DFT results

crystal; case; functional; remark; segregation energy from a substitutional site in bulk MoSi2 (negative if bound) [eV]
Mg substitution for Si at the (112)[1-10] symmetric tilt GB in C11b-type MoSi2; substitutional at the most open Si site, one solute per 0.82 nm²; r2SCAN; not checked against measurements; -0.27
Si-site S at the commensurate tetragonal MoSi2(110)/TiN(111) heterointerface, Ti-terminated on the TiN side; substituting for Si 0.5 Å from the interface plane, one solute atom per 0.71 nm², matched at 4:9 surface cells, rotated by 0.1°, TiN strained by 0.9% and 0.6%; r2SCAN; "not checked against measurements; an idealized interface, with no sites tried inside the TiN"; -0.97